Ca1 Na1 Sb1 [P-62m] / vdW-DF3-opt2 / V/N 28.2 Å3/atom
YCu2BeSi [I4mm] / PBE / V/N 15.0 Å3/atom
YMnFeO4 [P2/m] / r2SCAN+U / V/N 12.8 Å3/atom
Li4 N2 Zn1 [Immm], spin-restricted / r2SCAN / V/N 13.0 Å3/atom
(SCl2)(POCl3) [P-1] / r2SCAN+D4 / V/N 25.6 Å3/atom
Ni2 O12 P2 Pb3 [C2/m] / r2SCAN+U / V/N 13.2 Å3/atom
I3 In1 Sr1 [Cmcm] / r2SCAN+rVV10 / V/N 41.9 Å3/atom
Mg1 N2 Zr1 [R-3m] / PBE / V/N 11.6 Å3/atom
Ir1 K1 P2 [I-42d] / r2SCAN / V/N 25.8 Å3/atom
Cl2 Cs1 F2 In1 [P4/mmm] / HSE06 / V/N 25.7 Å3/atom
Cs2 Hg1 Po4 Sn1 [P4/nbm] / r2SCAN+rVV10 / V/N 41.0 Å3/atom
Be1 Br12 Zr6 [R-3] / r2SCAN+rVV10 / V/N 26.7 Å3/atom
Cr1 Sc1 Te6 [R-3] / r2SCAN / V/N 32.4 Å3/atom
strontium tungsten oxide [P6$_{2}$22] / r2SCAN / V/N 20.4 Å3/atom
F3 Lu2 O3 Y1 [P-3m1] / r2SCAN / V/N 12.6 Å3/atom
YScCu2Al [P42/mnm] / r2SCAN / V/N 18.5 Å3/atom